Computed values

crystal; symmetry; system; theory; remark; result
diamond cubic Si; -; Pt–Se complex (PtSi–SeSi), charge 0, spin 1, about C3v symmetry, nucleus: Si with 1 Pt at 2.32 Å and 3 Si at 2.34 to 2.36 Å, 2.32 Å from the atom with the most spin, mean of 3 alike; HSE06 hybrid DFT; "the ground state is unsure; sensitive to the k-mesh"; "Voronoi atomic spin population ρ 0.208 electrons; s-orbital spin population in the atom's PAW sphere 0.014 electrons; p-projected spin magnetization within the atom's PAW sphere 0.059 electrons; d contribution to the site's PAW-sphere spin magnetisation 0.006 electrons"
3C-CSi; -; Mo substituting for Si (MoSi), 3C polytype, charge 0, spin 1, about Td symmetry, nucleus: Si with 4 C at 1.89 Å, 4.36 Å from the atom with the most spin, mean of 6 alike; HSE06 hybrid DFT; -; Voronoi atomic spin population ρ 0.000 electrons
monoclinic HfO₂; P2₁/c; Nb–Zr complex (NbHf–ZrHf), charge -1, spin 1, about C1 symmetry, nucleus: Nb with 7 O at 2.11 to 2.28 Å, part of the defect and with the most spin; PBEsol on HSE06 geometries; -; Voronoi atomic spin population ρ 1.305 electrons